When LiGaH4 (Cmcm) is calculated with DFT (r2SCAN), the relative mass loss Δm/m_0 for the first H2 release step is 4.10 %.
When La2CrH6 (Fm-3m) is calculated with DFT (r2SCAN), the relative mass loss Δm/m_0 for the first H2 release step is 0.30 %.
We ran DFT (r2SCAN) on KSrAlH6 (F-43m) and found that its relative mass loss Δm/m_0 for the first H2 release step is 1.10 %.